Calculated properties

TiAl(101)/TeO₂(100) (paratellurite type)
functional: r²SCAN+rVV10
remark: the interface didn't stay intact; this method failed its lab check
interfacial work of separation: 4.40 J/m²
adhesion energy Wad (capped at twice the metal's surface energy): 4.09 J/m²
Young's contact angle: 0 deg

P63/mmc V2AlC(0001) on R-3m KPrTe2(10-14)
functional: r²SCAN+rVV10
remark: this method failed a lab check: work of separation
interfacial work of separation: 1.79 J/m²

CuZn(110)/Si-terminated Ti₃SiC₂(0001) (312 MAX type)
functional: r²SCAN+rVV10
interfacial work of separation: 2.86 J/m²
adhesion energy Wad (capped at twice the metal's surface energy): 2.86 J/m²
Young's contact angle: 39 deg
interfacial separation: 1.91 Å

tetragonal Ca₄As₂O(001) with a L-Mg₂NF(001) overlayer
functional: r²SCAN+rVV10
interfacial work of separation: 0.79 J/m²
shortest interfacial contact distance: 2.31 Å
interface dipole: -0.50 eV

tetragonal FeF₂(101) with a tetragonal MnGa(101) overlayer
functional: r²SCAN+rVV10
remark: this method failed a lab check: work of separation
interfacial work of separation: 1.06 J/m²

ferroelectric orthorhombic HfO₂(110) with a cubic RuAl(110) overlayer
functional: r²SCAN+rVV10
remark: this method failed a lab check: work of separation
interfacial work of separation: 2.00 J/m²

trigonal AgScSe₂(101̄2) with a CsCl-type NdZn(110) overlayer
functional: r²SCAN+rVV10
remark: this method failed a lab check: work of separation
interfacial work of separation: 1.77 J/m²

cubic ZnSe₂(100) with a cubic ZrN(100) overlayer
functional: r²SCAN+rVV10
remark: this method failed a lab check: work of separation
interfacial work of separation: 1.84 J/m²

P6/mmm YSi2(11-20) on Pm-3m HfRu(111)
functional: r²SCAN+rVV10
interfacial work of separation: 3.94 J/m²
shortest interfacial contact distance: 2.37 Å
contact potential across the interface: -0.39 eV

Au(001) on BaF2(111) (fluorite structure)
functional: r²SCAN+rVV10
remark: this method failed a lab check: a work of adhesion's change between two substrates
interfacial work of separation: 0.47 J/m²
adhesion energy Wad (capped at twice the metal's surface energy): 0.47 J/m²
Young's contact angle: 132 deg

cubic GaSb(110) with a β-BaCu₄S₃(010) overlayer
functional: r²SCAN+rVV10
interfacial work of separation: 0.40 J/m²
shortest interfacial contact distance: 3.58 Å
interface dipole: -1.31 eV

hexagonal InN(0001)A with a rhombohedral Bi₂Se₃(0001) overlayer
functional: r²SCAN+rVV10
interfacial work of separation: 0.95 J/m²
shortest interfacial contact distance: 1.86 Å
interface dipole: 0.87 eV

tetragonal CuInS₂(110) with a tetragonal Si₃Ge(112) [diamond structure (110)] overlayer
functional: r²SCAN+rVV10
interfacial work of separation: 2.04 J/m²
shortest interfacial contact distance: 2.23 Å
interface dipole: 0.15 eV

L12 VRh₃(111) with a WC-type MoP(0001) overlayer
functional: r²SCAN+rVV10
interfacial work of separation: 5.39 J/m²
shortest interfacial contact distance: 2.47 Å
contact potential across the interface: -0.86 eV

Cr(110)/InTaO₄(1̄11) (wolframite type)
functional: r²SCAN+rVV10
remark: this method failed a lab check: a work of adhesion's change between two substrates
interfacial work of separation: 2.23 J/m²
adhesion energy Wad (capped at twice the metal's surface energy): 2.23 J/m²
Young's contact angle: 107 deg

orthorhombic Ag₃Sn(001) with a hexagonal Pt₂Ge(112̄1) overlayer
functional: r²SCAN+rVV10
interfacial work of separation: 2.21 J/m²
shortest interfacial contact distance: 2.60 Å
contact potential across the interface: 0.85 eV

P4/nmm SrTiN2(001) on P-4m2 InGaP2(100) [zincblende (110)]
functional: r²SCAN+rVV10
interfacial work of separation: 0.89 J/m²
shortest interfacial contact distance: 2.24 Å
interface dipole: -2.25 eV

thortveitite-type In₂Si₂O₇(110) with a cubic CoSi₂(111) overlayer
functional: r²SCAN+rVV10
remark: this method failed a lab check: work of separation
interfacial work of separation: 1.77 J/m²

monoclinic XeF₄(102̄) with a cubic SrF₂(110) overlayer
functional: r²SCAN+rVV10
interfacial work of separation: 0.58 J/m²
shortest interfacial contact distance: 2.33 Å
interface dipole: -2.49 eV

Pca21 ZrO2(100) on R-3m BaGeF6(10-10)
functional: r²SCAN+rVV10
interfacial work of separation: 0.50 J/m²
shortest interfacial contact distance: 2.39 Å
interface dipole: 1.04 eV

R-3m MgAl2Se4(0001) on I4/mmm Na2HgO2(001)
functional: r²SCAN+rVV10
interfacial work of separation: 0.25 J/m²
shortest interfacial contact distance: 3.03 Å
interface dipole: 0.35 eV

delafossite CuCrO₂(11̄02) with a cubic CoAl₂O₄(100) overlayer
functional: r²SCAN+rVV10
interfacial work of separation: 2.29 J/m²
shortest interfacial contact distance: 1.77 Å
interface dipole: 1.87 eV

I4/mcm TiSb2(101) on Pm-3m TbHg(110)
functional: r²SCAN+rVV10
interfacial work of separation: 2.10 J/m²
shortest interfacial contact distance: 2.82 Å
contact potential across the interface: 0.74 eV

Ru(0001)/V-terminated SrVO₃(001) (cubic perovskite type)
functional: r²SCAN+rVV10
interfacial work of separation: 2.16 J/m²
adhesion energy Wad (capped at twice the metal's surface energy): 2.16 J/m²
Young's contact angle: 109 deg
interfacial separation: 1.97 Å

Cu(001)/ReB₂(101̄0) (rhenium diboride type)
functional: r²SCAN+rVV10
interfacial work of separation: 3.88 J/m²
adhesion energy Wad (capped at twice the metal's surface energy): 3.88 J/m²
Young's contact angle: 23 deg
interfacial separation: 1.73 Å

cubic ScS(100) with a tetragonal MoSi₂(001) overlayer
functional: r²SCAN+rVV10
interfacial work of separation: 1.65 J/m²
shortest interfacial contact distance: 2.72 Å
contact potential across the interface: 1.85 eV

cubic LaN(100) with a hexagonal La(0001) overlayer
functional: r²SCAN+rVV10
remark: this method failed a lab check: work of separation
interfacial work of separation: 1.45 J/m²

Fm-3m LiH(100) on Pa-3 RuS2(100)
functional: r²SCAN+rVV10
interfacial work of separation: 0.76 J/m²
shortest interfacial contact distance: 1.71 Å
interface dipole: -1.28 eV

Na(110)/B-terminated W₂B(001) (CuAl2 type)
functional: r²SCAN+rVV10
interfacial work of separation: 1.48 J/m²
adhesion energy Wad (capped at twice the metal's surface energy): 0.53 J/m²
Young's contact angle: 0 deg
interfacial separation: 2.08 Å

half-Heusler NbFeSb(110) with an orthorhombic Sr₃GeO(100) overlayer
functional: r²SCAN+rVV10
interfacial work of separation: 1.43 J/m²
shortest interfacial contact distance: 2.34 Å
interface dipole: -2.13 eV

tetragonal BiOF(001) with a tetragonal SnO(001) overlayer
functional: r²SCAN+rVV10
interfacial work of separation: 0.36 J/m²
shortest interfacial contact distance: 3.76 Å
interface dipole: -0.26 eV

anti-Ruddlesden-Popper Ca₄P₂O(001) with a cubic ZrIr₃(100) overlayer
functional: r²SCAN+rVV10
remark: this method failed a lab check: work of separation
interfacial work of separation: 2.27 J/m²